(100) rock-salt PbTe surface; HSE06, as a correction to r2SCAN+rVV10; ionisation energy by HSE06 4.89 eV; electron affinity by HSE06 at the most stable face 3.74 eV [lab value: PbTe (Fm-3m): ionisation energy 4.9 eV (photoemission threshold); PbTe (cubic, Fm-3m): electron affinity 4.6 eV (298 K)]
(105) Co₃Ga₂ surface (space group P4/mmm); DFT (r2SCAN); work function 4.71 eV